rev-vdW-DF2 predicts that the reaction SiF2I* → SiFI* + F* on Si/Ti-terminated C54-TiSi2(131) (axes a < b < c) has a F-Si bond length in the transition state (breaking bond) of 2.15 Å, an abs(ν_imag) at the TS, rigid slab of 166 cm-1, a net atomic Bader charges summed over the adsorbate in the transition state of -0.81 e and a ZPE(TS) − ZPE(reactant state) of -0.02 eV.